Q: What does DFT (PBEsol) give for LuVO₃ perovskite (pressure: 10 GPa)?
A: The electronic density of states near the Fermi level (within about 0.4 eV) is 0.461 states/eV per atom, the spin polarization near EF is 95.90 % and the maximum site-projected spin moment is 1.761 μ_B.
When LuVO3 (distorted perovskite, Pnma) at ambient pressure is measured, the ordered moment is 1.18 μB (for V, 4.2 K, neutron diffraction).

Task: estimate the AM05 result for orthorhombic Cr₂B (remark: doubtful: the average over energy may be far from the value at the Fermi level itself, and can even change the other way).
Answer: electronic density of states near the Fermi level (within about 0.4 eV) 0.828 states/eV per atom

Task: estimate the r²SCAN+D3(BJ) result for rhombohedral Nb₂CSe₂ [R-3m, No. 166] (+1% (0001) biaxial strain).
Answer: unit-cell edge length a 3.354 Å, c-axis lattice parameter 26.90 Å, theoretical density 6.764 g cm⁻³, mean nearest-neighbour (NN) spacing 2.400 Å, shortest center-to-vertex distance in the Se coordination polyhedron 2.621 Å and maximum first-shell Se–neighbour separation r_max 2.621 Å

Task: estimate the GW (G₀W₀@HSE06) result for cubic PbSe [I-43m, No. 217].
Answer: strong-absorption onset (α = 10 μm⁻¹) 3.607 eV, reflectivity R(λ = 589 nm) 13.00 %, refractive index n (λ = 589 nm) 2.128, 589 nm extinction coefficient 0.000, refractive index n (λ = 193 nm) 2.029 and 193 nm extinction coefficient 2.496
When PbSe (Fm-3m) is measured, the refractive index is 4.6 (at 3000 nm).

Q: What does r2SCAN meta-GGA give for BaNiCu2 [R3m] (-1% biaxial strain in the (0001) plane)?
A: The unit-cell edge length a is 4.159 Å, the c-axis lattice parameter is 16.19 Å, the theoretical density is 6.635 g cm⁻³, the mean nearest-neighbour (NN) spacing is 2.553 Å, the shortest center-to-vertex distance in the Ba coordination polyhedron is 2.965 Å and the maximum first-shell Ba–neighbour separation r_max is 2.986 Å.

Task: estimate the DFT (PBEsol) result for In5MnPt6 [Immm] (remark: without LO-TO splitting).
Answer: highest Γ-point phonon frequency 210 cm^-1

Task: estimate the MACE-MPA-0 (machine-learned potential) result for In3IrO6 [R-3].
Answer: lowest Γ-point phonon frequency excluding acoustic modes (imaginary reported as negative) 93.53 cm^-1

Task: estimate the TPSS result for La8AsP3Sb4 [I4/mmm] (remark: doubtful: it includes the strain energy of another functional's geometry).
Answer: E_form -1.39 eV atom⁻¹

Q: What does DFT (PBEsol) give for VRuCoAl [P4mm]?
A: The lowest Γ-point phonon frequency excluding acoustic modes (imaginary reported as negative) is 177.9 cm^-1.

Task: estimate the optB88-vdW result for trigonal Hf₂ZrTaS₈ [P3m1, No. 156] (pressure: 8 GPa).
Answer: electronic density of states near the Fermi level (within about 0.4 eV) 0.237 states/eV per atom

Q: What does r2SCAN meta-GGA give for orthorhombic Zr₂AgAuCd₄ [Amm2, No. 38]?
A: The electronic density of states near the Fermi level (within about 0.2 eV) is 0.506 states/eV per atom.

Task: estimate the AM05 result for orthorhombic Y₂Cu₂Ga [Cmmm, No. 65].
Answer: electronic density of states near the Fermi level (within about 0.2 eV) 0.711 states/eV per atom